Computed values

Crystal & Space group & System & Method & Result \\
\hline
Cu$_{4}$P$_{8}$Si & I4$_{1}$/a, tetragonal & Cu/Si site exchange, charge: 0 & r²SCAN & energy cost of swapping two nearby atoms 3.03 eV \\
BaB2Se6 & Cmce & self-trapped electron & r²SCAN & energy gain of the trapped state over the delocalized state 0.70 eV; level depth from the CBM (E$_{CBM}$ − E) 1.65 eV; energy cost of the lattice distortion 0.95 eV; activation energy for hopping 0.35 eV \\